Simulation summary

1. O interstitial in amorphous InGaZnO4, at a site where it rests at charge 0 as a peroxide ion, with O bonded to Ga at 1.95 Å, Ga at 2.16 Å, and O bonded to Zn at 1.99 Å, Ga at 2.03 Å: DD-PBE0 (remark: a learned potential made the glass; not checked against measurements, and a related check on crystals missed; a single hole may be bound too weakly; one site in one model; includes a lasting rearrangement of the glass) effective correlation energy U -1.47 eV
2. interstitial hydrogen close to the interface of nitridated SiO2 on the polar faces of 4H-SiC, 1.0 Å into the 4H-SiC from interface 1, the Si face, (0001), of 4H-SiC against nitrided SiO2, bonded to 1 C + 1 Si at charge +1, bonded to 2 Si at charge -1: DFT-HSE06 (remark: one site in one model; its depth differs with its charge; this method missed its lab check) U_eff (q = 0) -0.53 eV